Computed values

Calculations on a N vacancy defect (Vac_{N}) in cubic Cu3N (copper nitride) (Pm-3m) (equilibrated with the crystal's decomposition phases) with r2SCAN with HSE06 band edges yield a formation energy with Fermi level in mid gap of 0.70 eV.

With r2SCAN with HSE06 band edges, we obtain for a Mo self-interstitial (Mo_{i}) in triclinic Pr2MoB2O9 (P-1) (at the allowed chemical potentials that minimize its formation energy) (remark: further charges may be stable) a formation energy with Fermi level in mid gap of 3.05 eV.

With r2SCAN+rVV10 with HSE06 band edges, we obtain for H in an interstitial position (H_{i}) in orthorhombic BaCuScTe2Se (Cmcm) (at the allowed chemical potentials that minimize its formation energy) (remark: further charges may be stable) a formation energy with Fermi level in mid gap of 1.94 eV.

With r2SCAN with HSE06 band edges, we obtain for a S vacancy defect (Vac_{S}) in monoclinic Sc2S3 (scandium sulfide) (C2/m) (Wyckoff 4i, x = 0.26, y = 0, z = 0.76, growth conditions giving the defect its lowest formation energy) (remark: further charges may be stable) a formation energy with Fermi level in mid gap of 0.72 eV.

With r2SCAN with HSE06 band edges, we obtain for a substitutional vanadium impurity at the Pt site in tetragonal BaSm2PtO5 (barium samarium platinum oxide) (P4/mbm) (at the allowed chemical potentials that minimize its formation energy) a formation energy with Fermi level in mid gap of 4.64 eV.

Calculations on an O self-interstitial (O_{i}) in monoclinic Hf3SnO8 (hafnium tin oxide) (P2) (at the allowed chemical potentials that minimize its formation energy) with r2SCAN with HSE06 band edges yield a formation energy with Fermi level in mid gap of 2.58 eV.

Calculations on a substitutional O impurity at the I site (O_{I}) in rhombohedral Tb7RhI12 (terbium rhodium iodide) (R-3) (18f (0.05, 0.18, 0.84), growth conditions giving the lowest defect formation energy) with r2SCAN+rVV10 with HSE06 band edges (remark: further charges may be stable) yield a formation energy with Fermi level in mid gap of 1.14 eV.

With r2SCAN with HSE06 band edges, we obtain for H in an interstitial position (H_{i}) in γ-Ge3N4 (equilibrated with the crystal's decomposition phases) a formation energy with Fermi level in mid gap of 1.91 eV.

Calculations on interstitial Pb in PbAs2O6 (P-31m) (in the growth that favours it most) with r2SCAN with HSE06 band edges (remark: further charges may be stable) yield a formation energy with Fermi level in mid gap of 3.98 eV.

With r2SCAN+rVV10 with HSE06 band edges, we obtain for a Be-on-Si antisite defect (Be_{Si}) in tetragonal Cu2BeSiTe4 (I-42m) (at the allowed chemical potentials that minimize its formation energy) (remark: further charges may be stable) a formation energy with Fermi level in mid gap of 0.42 eV.

With r2SCAN+rVV10 with HSE06 band edges, we obtain for a substitutional F impurity at the Te site (F_{Te}) in orthorhombic BaSc2Te4 (barium scandium telluride) (Pnma) (Wyckoff position 4c at (0.09, 0.25, 0.57), growth conditions giving the defect its lowest formation energy) a formation energy with Fermi level in mid gap of 0.96 eV.

Calculations on a substitutional C impurity at the O site (C_{O}) in rhombohedral Bi6WO12 (bismuth tungsten oxide) (R-3) (18f (0.04, 0.17, 0.88), growth conditions giving the lowest defect formation energy) with r2SCAN+rVV10 with HSE06 band edges (remark: further charges may be stable) yield a formation energy with Fermi level in mid gap of 5.01 eV.